Crystal & Space group & System & Functional & Result \\
\hline
CsRbHOCl & Cm & neutral O interstitial, 30-atom cell, from the pure elements & r²SCAN+D4 & formation energy 0.5 eV \\
Sc6AlGaO2 & Fmmm & - & HSE03 & longitudinal wave velocity of the polycrystalline aggregate 6.179 km/s; polycrystalline transverse sound velocity 3.126 km/s; θ$_D$ from the mean sound velocity 405.4 K \\
YSc2InN4 & Imma & - & PBEsol & softest optical mode frequency at q = 0 (negative if unstable) 102.2 1/cm \\
Ta2O5 & Cmmm & Zr substituting for Ta, 1 in 8 & r²SCAN & substitutional energy 0.9 eV \\